{"compound": "monoclinic Ag₃GeSe₂S₂", "space_group": "C2, #5", "method": "DFT (r2SCAN)", "atomic volume [A^3/atom]": 23.9}